[PBEsol+DMFT] NiAlGe [F-43m], Co substituting for Ni, 1 in 8: largest screened d-shell local moment in the paramagnetic phase = 0.117 Bohr magnetons, maximum instantaneous local moment of a d shell = 1.318 Bohr magnetons
[rVV10] Mo3S3SeTe2 [Cm], nanosheet, 2 ML (remark: doubtful): me* = 0.76 m_e
[r2SCAN meta-GGA] La6BiSe5(010) [C2/m], film thickness 6.5 Å: average nearest-neighbour interatomic distance = 2.992 Å, film thickness measured between the outermost atomic centers = 4.378 Å, minimum interatomic distance = 2.880 Å
[DFT-LDA] KRbReBr6 [F-43m] (remark: not the ground state): highest zone-center phonon frequency of the computed cell = 224.7 cm⁻¹, maximum site-projected spin moment = 2.046 Bohr magnetons